Calculated properties

a free-standing (101) film of 6 cation layers cut from tetragonal (P42/nmc) HfO2, indexed on a 3.6 × 3.6 × 5.2 Å cell, bare, doped with 2 Sc for Hf and 1 O vacancy per 45 Å² cell, dopants in the middle layers
functional: r2SCAN+rVV10
remark: not checked against measurements; includes the doped film's leaving its phase
avg. effective CN of Sc: 6.55
average nearest-neighbor bond length of Sc: 2.157 angstrom
average atoms-in-molecules (AIM) charge on scandium: 2.13 e
min. Sc–Sc pair distance: 4.97 angstrom
min. V_O–Sc spacing: 2.26 angstrom
bond-vector change averaged over bonds far from the dopants: 0.52 angstrom